DFT results

| crystal | system | theory | stockholder (Hirshfeld) charge on As [e] | Hirshfeld charge on the OH ligand [e] | least positive Hirshfeld charge on one isopropoxo ligand [e] | most positive Hirshfeld charge on one isopropoxo ligand [e] |
|---|---|---|---|---|---|---|
| gaseous As(OH)(OiPr)2 | name: hydroxydiisopropoxyarsine | ωB97X-D3(BJ) | 0.45 | -0.14 | -0.15 | -0.14 |